Simulation summary

Crystal & Symmetry & Theory & ΔE$_f$ [eV/atom] & lab value \\
\hline
intermetallic Co$_2$NiPt & Pmma & r2SCAN meta-GGA & -0.07 & - \\
CaAl$_2$Si$_2$O$_7$(OH)$_2$·H$_2$O & Cmcm & r2SCAN meta-GGA & -2.56 & formation enthalpy = -4858.5 kJ/mol for CaAl2Si2O8(H2O)2 (lawsonite) \\
BaMgTl & P4/nmm & r2SCAN meta-GGA & -0.41 & - \\
CsYVS$_4$ (cesium yttrium vanadium sulfide) & P2$_1$/m & r²SCAN+rVV10 & -1.66 & - \\
TlNa$_3$At$_4$ & Cmmm & r²SCAN+rVV10 & -1.07 & - \\
intermetallic La$_2$Pt$_4$Sn$_3$Bi & P$\bar{4}$m2 & r2SCAN meta-GGA & -0.89 & - \\
C13H16O3 & P21 & r²SCAN+rVV10 & -0.26 & - \\
K2CuCl2F2 & Cmce & r²SCAN+U & -2.12 & - \\
intermetallic Cs$_{10}$CaSn$_{12}$ & I$\bar{4}$3m & r2SCAN meta-GGA & -0.42 & - \\
Ra$_2$KIO$_6$ & Fm$\bar{3}$m & r2SCAN meta-GGA & -1.89 & - \\
intermetallic CrRh$_6$Al & P4/mmm & r2SCAN meta-GGA & -0.33 & - \\
KPbHF6 & P1 & r2SCAN meta-GGA & -2.22 & - \\
Rb2KVCl6 & C2/m & r²SCAN+U+rVV10 & -1.98 & - \\
AuBiSb & P213 & r²SCAN+rVV10 & -0.03 & - \\
LaMoN$_3$ (lanthanum molybdenum nitride) & Pm & r2SCAN meta-GGA & -1.09 & - \\
Sr2AgSi2 & C2/m & r2SCAN meta-GGA & -0.45 & - \\